{"formula": "LiRh2La2", "sg": "P4/mbm", "xc": "DFT-r2SCAN", "E_f [eV atom⁻¹]": -0.56}
{"formula": "Ti4GeC3", "sg": "P-43m", "xc": "DFT-PBEsol", "remark": "doubtful: it includes the strain energy of another functional's geometry", "E_f [eV atom⁻¹]": 0.05}
{"formula": "BeSiN2", "sg": "P3m1", "xc": "DFT-PBE", "E_f [eV atom⁻¹]": -1.06}
{"formula": "TaCuO3", "sg": "R-3c", "xc": "DFT-PBEsol", "E_f [eV atom⁻¹]": -2.07}
{"formula": "Zn3MgS4", "sg": "Pm-3m", "xc": "DFT-PBEsol", "E_f [eV atom⁻¹]": -0.78}
{"formula": "rock-salt ZnTe", "sg": "Fm-3m", "xc": "DFT-PBEsol", "E_f [eV atom⁻¹]": -0.16, "experiment": "ZnTe (F-43m): formation enthalpy -30 kcal/mol (298 K)"}
{"formula": "Al2MgO4", "sg": "I4/mmm", "xc": "DFT-PBEsol", "E_f [eV atom⁻¹]": -2.00, "experiment": "Al2MgO4 (spinel, Fd-3m): formation enthalpy -2300.3 kJ/mol (298 K, assessed for consistency with phase equilibria)"}
{"formula": "Nb8CN7", "sg": "C2/m", "xc": "DFT-PBEsol", "E_f [eV atom⁻¹]": -1.28}